DFT results

We ran transition-state theory on optB88-vdW//r²SCAN+rVV10 on the reaction HfCl4 → HfCl3* + Cl* at a full inhibitor layer of benzaldehyde (bound by benzaldehyde → C7H5O* + ½ H2; 2.0 per nm²), less one molecule per cell, on bare W(110) surface (1.48 nm² supercell, gas pressure 10 Pa) (remark: not checked against measurements; with estimated vibrations) and found that its log10(k/s⁻¹) from the adsorbed state at 250 °C is 11.6.
We ran transition-state theory on ωB97M-V//r²SCAN+rVV10 on the reaction Si-H* + SiH3(NSi2H6) → Si-NSi2H6* + SiH4 on Si(100)-(2×1), with one H on each dimer atom (1.18 nm² cell, gas at 10 Pa) (remark: r2SCAN+rVV10 missed its lab check on sticking probabilities; the saddle covers only part of the step; with estimated vibrations) and found that its log10(k/s⁻¹) from the adsorbed state at 250 °C is -5.7.
When the reaction HfCl4 → HfCl3* + Cl* at a full inhibitor layer of 3-hexyne (bound by hexyne + H* → C6H11*; 2.8 per nm²), less one molecule per cell, on Cu$_2$O(100) with 5.6 bridging OH/nm² (model of native copper oxide) (1.43 nm² supercell, gas pressure 10 Pa) is calculated with transition-state theory on rev-vdW-DF2//r²SCAN+rVV10 (remark: not checked against measurements; from a constrained structure, not a true saddle; with estimated vibrations), the log10(k/s⁻¹) from the adsorbed state at 250 °C is 11.2.
We ran transition-state theory on optB88-vdW//r²SCAN+rVV10 on the reaction [C6H6N]* + HfCp2Cl2 → Cl* + [C6H6N]Hf(C5H5)2Cl* (HfCp2Cl2 = dichlorobis(cyclopentadienyl)hafnium) at a full inhibitor layer of aniline (bound by aniline → C6H6N* + ½ H2; 1.9 per nm²) on bare Ru(0001) surface (1.57 nm² supercell, gas pressure 10 Pa) (remark: not checked against measurements; with estimated vibrations) and found that its log10(k/s⁻¹) from the adsorbed state at 250 °C is 9.4.